Computed values

TlCo3S5 in C2/m by r2SCAN+rVV10 (remark: with spin-orbit coupling) -> ΔE vs. competing phases 31 meV per atom
Mg13BeSn13SiP28 in C2 by r2SCANh -> ΔE vs. competing phases 13 meV per atom
Fe2O3 in Pnnm by HSE -> ΔE vs. competing phases 79 meV per atom
NaNpO3 in Pnma by r²SCAN -> ΔE vs. competing phases 46 meV per atom
K2SrB3CN2 in C2 by r2SCAN+rVV10 -> ΔE vs. competing phases 89 meV per atom
La2Cu2Ge2NH in P-4m2 by r²SCAN -> ΔE vs. competing phases 98 meV per atom
Mg2Hf5O12 in P1 by r²SCAN -> ΔE vs. competing phases 36 meV per atom
Ra2Hf6N9 in P-31m by r²SCAN -> ΔE vs. competing phases 28 meV per atom
Si6O11S2 in C2 by r²SCAN -> ΔE vs. competing phases 42 meV per atom
Li4Ag5CuCd4In10S24 in P-4 by r2SCAN+rVV10 -> ΔE vs. competing phases 27 meV per atom
Bi3Mg2Br4 in P3 by r2SCAN+rVV10 (remark: with spin-orbit coupling) -> ΔE vs. competing phases 42 meV per atom
NbCu3Po4 in P-43m by r2SCAN+rVV10 (remark: with spin-orbit coupling) -> ΔE vs. competing phases 89 meV per atom
TlLa15AcIr15O48 in P1 by r2SCANh (remark: with spin-orbit coupling) -> ΔE vs. competing phases 55 meV per atom
Ac3Cu4Si4 in Immm by r²SCAN -> ΔE vs. competing phases -3 meV per atom, cohesive energy E_c 4.64 eV per atom
PbLaRhTiO6 in R3 by r²SCAN (remark: with spin-orbit coupling) -> ΔE vs. competing phases 42 meV per atom
Ta2Au6Al in C2/m by r²SCAN -> ΔE vs. competing phases 28 meV per atom, electronic DOS g(E_F) 0.18 per eV per atom